Task: estimate the r2SCAN+rVV10 result for the band of the symmetric C-H stretch of CH2 bonded to two C (mixed with the symmetric C-H stretch of CH3 bonded to C; one mode per cell) at the reacting site after the step N-H* + Si(nPr)Cl3 → N-Si(nPr)Cl2* + HCl on β-Si₃N₄(0001) (NH₂: 6.0 nm⁻², NH: 6.0 nm⁻²) (A_cell = 1.5 nm²) (remark: the product may have lower forms).
Answer: average length of the stretching bonds 1.097 Å, interatomic force constant along the bond axis, from the Cartesian Hessian 28.7 eV/Å² and proportion of the band due to the named motion 54 %